First-principles data

methylated amorphous SiO2 (a model of SiOCH), with 2.8 Si-CH3 and 1.4 OH per nm², reaction O-H* + RuCp2 → O-Ru(C5H5)* + CpH (RuCp2 = bis(cyclopentadienyl)ruthenium), 1.45 nm² cell, gas at 10 Pa / transition-state theory on optB88-vdW//r2SCAN+rVV10 (remark: not checked against measurements; one patch of a glass that a learned potential made; the slab may have a lower form) / Ea for desorption of the gaseous product (Arrhenius, 250 °C) 1.38 eV / log10 of the first-order rate constant for desorption of the gaseous product in s⁻¹ at 250 °C 5.3
encounter complex in the gas-phase protolytic reaction of AlCl3 with N2H4 yielding Al(NH2NH)Cl2 and HCl, singlet / r2SCAN-D4//ωB97X-D3(BJ) (remark: not checked against measurements) / relative enthalpy ΔH at 298 K (isolated reactants taken as zero) -168.1 kJ/mol
a-In–Ga–Zn–O with cation ratio In:Ga:Zn = 10:1:1, O atom (bonded to 3 In; 3.57 Å from the defect) at interstitial H (charge -1; as a hydroxyl; nearest metals In at 2.4 Å, In at 2.5 Å, In at 2.6 Å, In at 2.9 Å and In at 3.1 Å) / LAK on r2SCAN geometries (remark: such values missed their lab check; a learned potential made the glass; it may ionize in a larger cell; metals trap two of the electrons, and in HSE06 such forms are almost never as stable as charge +1) / ¹⁷O quadrupole coupling C_Q (eQV_zz/h) 4.61 MHz
substitutional N at the O site in a-InGaZnO with In:Ga:Zn = 1:1:2, at an O site originally bonded to Zn at 1.92 Å, Zn at 1.95 Å, In at 2.11 Å / DFT-r2SCAN (remark: a learned potential made the glass; not checked against measurements, and a related check on crystals missed; the RPA puts such levels lower in energy; one site in one model; includes a lasting rearrangement of the glass) / (1+/1-) charge transition level below the CBM 0.35 eV
gas-phase dissociative electron attachment e⁻ + Zr(CF3)(OMe)3 → Zr(CF3)(OMe)2⁻ (rearranged) + OCH3 / ωB97M-V//ωB97X-D3(BJ) (remark: not checked against measurements) / thermochemical threshold at 0 K 1.90 eV
substitutional N at the O site in low-density amorphous InGaZnO4 (ρ = 4.75 g/cm³), at an O site originally bonded to Zn at 2.06 Å, In at 2.07 Å, In at 2.09 Å / HSE06 (relaxed in HSE06) (remark: a learned potential made the glass; not checked against measurements, and a related check on crystals missed; one site in one model) / incorporation energy of ½N2 into the O vacancy (initial charge 0, final charge -1, Fermi energy at the CBM, negative if exothermic) 1.24 eV / incorporation energy of ½N2 into the O vacancy (initial charge +2, final charge -1, Fermi energy at the CBM, negative if exothermic) -0.06 eV
a-In–Ga–Zn–O with cation ratio In:Ga:Zn = 2:3:1, Ga atom (bonded to 5 O; 3.80 Å from the defect) at interstitial H (charge -1; as H on metal; nearest metals Zn at 1.6 Å, Ga at 2.6 Å, Ga at 2.7 Å, Ga at 3.1 Å and Ga at 3.1 Å) / LAK on r2SCAN geometries (remark: such values missed their lab check; a learned potential made the glass; usually not the lowest form at this charge) / ⁷¹Ga quadrupole coupling constant (C_Q) -20.3 MHz
gaseous IrI3, name: iridium triiodide / ωB97M-V without VV10//ωB97X-D3(BJ) (remark: a ground state's spin is unsure) / μ 0.79 D
Mo(NH)Br4 adsorbed on the Mo/N-terminated (001) surface of β-Mo2N / rev-vdW-DF2 (remark: this method missed its lab check) / formation energy ΔEf with respect to solid molybdenum and gaseous HBr, NH3 and H2 -7.14 eV
sinoite (disilicon dinitride oxide), Al substituting for Si, in its lowest form at each charge / DD-r2SCAN (remark: not checked against measurements) / (0/1-) charge transition level above the VBM 1.68 eV / pressure coefficient of ε(0/-1) − EV 13 meV/GPa / pressure coefficient of EC − ε(0/-1) 50 meV/GPa
gaseous As(NCO)3⁺, doublet, cation of: tris(isocyanato)arsine / ωB97X-D3(BJ) / As Hirshfeld charge 0.74 e / Hirshfeld charge on each isocyanato ligand 0.08 e / Hirshfeld ρs(As) 0.45 / Hirshfeld spin population on each isocyanato ligand 0.18
hydrolysis of the Ge–F bond in [GeF4–F]⁻ by H2O in aqueous solution, 3 further explicit waters, in pure water, associative path / r2SCAN-D4/SMD//B3LYP-D4 (remark: this method missed its lab check; in ωB97M-V/SMD it lies below a neighboring minimum, so is no barrier from that side) / ΔG‡(TS2, H transfer) measured from the separated reactants at 25 °C -32.3 kJ/mol